Simulation summary

1. hexagonal InSn [P-6m2], Pb at the In position, substituted fraction x = 1/18: PBEsol (remark: doubtful) near-Fermi-level density of states (DOS, window half-width ≈ 0.4 eV) 0.493 states/eV per atom
2. rhombohedral GaB4P5 [R3m]: vdW-DF-cx near-Fermi-level density of states (DOS, window half-width ≈ 0.4 eV) 0.084 states/eV per atom
3. tetragonal Hf4FePt [P4/mcc]: PBEsol near-Fermi-level density of states (DOS, window half-width ≈ 0.4 eV) 1.076 states/eV per atom
4. monoclinic GeBiSbTe4 [P2], neutral Bi on the Te site (next to 1 Bi, 1 Ge and 2 Sb), 28-atom host supercell: PBEsol near-Fermi-level density of states (DOS, window half-width ≈ 0.4 eV) 0.312 states/eV per atom
5. cubic MgIr2In [Fm-3m], Cd at the Mg position, substituted fraction x = 1/8: OFR2 near-Fermi-level density of states (DOS, window half-width ≈ 0.4 eV) 0.349 states/eV per atom
6. monoclinic Sc3Hf2NbN6 [C2/m]: r²SCAN+D3(BJ) near-Fermi-level density of states (DOS, window half-width ≈ 0.4 eV) 0.293 states/eV per atom
7. orthorhombic SrCaRhAgN [Pmmm]: HSE06 near-Fermi-level density of states (DOS, window half-width ≈ 0.4 eV) 0.334 states/eV per atom, isotropic shear modulus μ (Hill approximation) 37.43 GPa, Hill-averaged Young's modulus 95.56 GPa, mixing enthalpy with respect to P4/mmm Ca2RhAgN and P4/mmm Sr2RhAgN 15.47 meV/atom, Poisson's ratio νH in the Hill approximation 0.277, longitudinal acoustic velocity (polycrystalline average) 4.654 km/s
8. tetragonal HfCu2Si2 [I4/mmm], Pb at the Si position, substituted fraction x = 1/10: r²SCAN near-Fermi-level density of states (DOS, window half-width ≈ 0.4 eV) 0.281 states/eV per atom